When a complex of substitutional C on the O site and substitutional F on the O site in monoclinic hafnium dioxide is calculated with HSE06 (remark: C_O–F_O(+7) has rearranged away from the named sites; C_O–F_O(+7) may not be converged; the host may rearrange around C_O(+6); C_O(+6) may not be converged), the binding energy (positive if they attract) (C_O(+6) + F_O(+1) → C_O–F_O(+7)) is -1.20 eV.